According to r2SCAN+rVV10, a (102) slab of tetragonal ordered Mg$_{0.25}$Hg$_{0.25}$Zn$_{0.5}$Te in I-42m has an ionization energy of 5.50 eV.
At the r²SCAN level, a (110) slab of half-Heusler LiCdP in F-43m shows an ionization energy of 4.41 eV.
At the r²SCAN level, a (01-12) slab of rhombohedral SrZr(BO$_3$)$_2$ in R-3 shows an ionization energy of 7.50 eV.
According to r2SCAN+rVV10, a (001) slab of monoclinic Li$_2$HfSe$_3$ in C2/m has an ionization energy of 4.22 eV.
At the r²SCAN level, a (110) slab of tetragonal LiAgO in I4/mmm shows an ionization energy of 4.49 eV.
According to r²SCAN, a (001) slab of tetragonal Th$_2$N$_2$Te in I4/mmm has an ionization energy of 5.96 eV.
According to r²SCAN, the (011) surface of LiMgN in Pnma has an ionization energy of 3.31 eV.
According to r2SCAN+rVV10, a (100) slab of triclinic CaAs$_2$P in P-1 has an ionization energy of 3.41 eV.
According to r²SCAN, a (11-2) slab of monoclinic BaTi(PO$_4$)$_2$ in C2/m has an ionization energy of 7.42 eV.
According to r²SCAN, the (001) surface of CsCaBi in P4/nmm has an ionization energy of 2.34 eV.
At the r²SCAN level, the (112) surface of CoCrO4 in Cmcm shows an ionization energy of 6.71 eV.
At the r²SCAN level, a (010) slab of orthorhombic KTlSe$_3$ in Cmc2$_1$ shows an ionization energy of 3.76 eV.